Simulation summary

We ran derived from HSE06, and from the study of doping limits (r2SCAN+rVV10, against HSE06's band edges) on Hg3BeTe4 [P-43m] and found that its Fermi energy range ΔEF between the two doping limits is 1.26 eV. We ran derived from HSE06, and from the study of doping limits (r2SCAN, against HSE06's band edges) on yttrium indium oxide (YInO3) [P63cm] and found that its Fermi energy range ΔEF between the two doping limits is 3.50 eV. We ran derived from HSE06, and from the study of doping limits (r2SCAN, against HSE06's band edges) on magnesium aluminate spinel and found that its Fermi energy range ΔEF between the two doping limits is 3.63 eV. When HgZnGe2As4 [I-4] is calculated with derived from HSE06, and from the study of doping limits (r2SCAN+rVV10, against HSE06's band edges), the Fermi energy range ΔEF between the two doping limits is 0.81 eV. We ran derived from HSE06, and from the study of doping limits (r2SCAN, against HSE06's band edges) on CdAsP [I212121] and found that its Fermi energy range ΔEF between the two doping limits is 1.53 eV. We ran derived from HSE06, and from the study of doping limits (r2SCAN, against HSE06's band edges) on CaAl2Si2-type BaCd2As2 and found that its Fermi energy range ΔEF between the two doping limits is 1.89 eV. We ran derived from HSE06, and from the study of doping limits (r2SCAN, against HSE06's band edges) on B20 RuGe [P213] and found that its Fermi energy range ΔEF between the two doping limits is 1.85 eV. When Ga2GeSe [I-42d] is calculated with derived from HSE06, and from the study of doping limits (r2SCAN, against HSE06's band edges), the Fermi energy range ΔEF between the two doping limits is 0.92 eV.